an isolated pair of neutral Na and Ni atoms (lowest electronic state found, relative to the separate atoms) was studied in scalar-relativistic PBE0 (remark: not checked against measurements), where its energy relative to the separated atoms at R = 0.15 Å equals 10415.0 eV, its energy relative to the separated atoms at R = 0.2 Å equals 5930.4 eV, its energy relative to the separated atoms at R = 0.25 Å equals 3753.1 eV, its energy relative to the separated atoms at R = 0.3 Å equals 2509.9 eV, its energy relative to the separated atoms at R = 0.35 Å equals 1683.5 eV and its energy relative to the separated atoms at R = 0.4 Å equals 1159.0 eV.